Simulation summary

We ran HSE on a (010) slab of magnesium yttrium telluride MgY₂Te₄ (C2/m, No. 12) (t_film = 10.6 Å) and found that its ionisation energy is 5.59 eV. We ran vdW-DF-cx on Ba₂SbAs (Cm, No. 8) (remark: doubtful: it includes the strain energy of another functional's geometry) and found that its ΔE_mix vs. C2/m BaSb and C2/m BaAs is 21.88 meV atom⁻¹. We ran r²SCAN on ZrRuPdGa (I-4m2) and found that its formation energy is -0.67 eV/atom. When TeSePtS₆ (Cm, No. 8) is calculated with HSE06+D3 (remark: doubtful: the cell and its end members may not have kept one structure), the ΔE_mix vs. C2/m Te₂PtS₆ and C2/m Se₂PtS₆ is 10.26 meV atom⁻¹. We ran r²SCAN on the strontium tin germanide Sr₂SnGe₂ (P4/mbm, No. 127) and found that its electronic density of states near the Fermi level (within about 0.4 eV) is 0.422 states/eV per atom. We ran r²SCAN on a Bi_{S} center in rubidium potassium sulfide Rb₃KS₂ (P4̄m2, No. 115) (1 in every 8 substituted) (remark: doubtful) and found that its largest single-site spin moment (m_max) is 0.603 μ_B. When a Ni_{Pt} center (site 3 of 3) in Pt-Au compound Pt₅Au (P4/mmm, No. 123) (5% Ni-doped) is calculated with LDA, the total magnetization of the cell is 0.005 μ_B and the largest single-site spin moment (m_max) is 0.003 μ_B. We ran optPBE-vdW on Y₂CrMoCSi₂ (Cm, No. 8) (remark: doubtful: it includes the strain energy of another functional's geometry) and found that its formation energy is -0.61 eV/atom. We ran GGA-PBEsol on the Rh-Co-Ni compound Rh₂Co₃Ni (P3m1, No. 156) and found that its atomic volume is 11.7 Å³ per atom. When a neutral Pb vacancy (next to 1 S and 5 Se) in Pb5SSe3Te (I4mm) (30-atom cell, from the pure elements) is calculated with vdW-DF2 (remark: doubtful: it includes the strain energy of another functional's geometry), the formation energy is 2.10 eV. When the (100) surface of La2Zn2In (P4/mbm) (7.2 Å film) is calculated with HSE, the calculated VBM–CBM gap is 0.00 eV. When a neutral Laᵢ center in La-Ru-Sn compound La₃Ru₂Sn₇ (P2/m, No. 10) (relative to the pure elements, supercell of 24 atoms) is calculated with r²SCAN (remark: doubtful: it includes the strain energy of another functional's geometry), the formation energy is 3.03 eV. We ran LDA (VWN) on a slab cut parallel to the (001) plane of Zr-In compound ZrIn₂ (about 14 Å thick, with tin in place of the outermost indium) and found that its calculated VBM–CBM gap is 0.00 eV. When a neutral Oᵢ center in silver copper tin sulfide Ag₂CuSnS₄ (I4̄, No. 82) (relative to the pure elements, supercell of 32 atoms) is calculated with r²SCAN, the formation energy is -0.34 eV. When a neutral V_{Ga} center (6-fold site) in Sr-Ni-Ga compound Sr₃Ni₃Ga₄ (R3m, No. 160) (30-atom supercell) is calculated with r²SCAN, the average displacement of first-nearest-neighbor atoms away from the defect site is -0.021 angstrom and the largest host-atom relaxation distance is 0.099 angstrom. When a (010) slab of osmium bismuth selenide OsBiSe (P2₁/c, No. 14) (t_film = 6.4 Å) is calculated with WC, the electron affinity is 4.41 eV.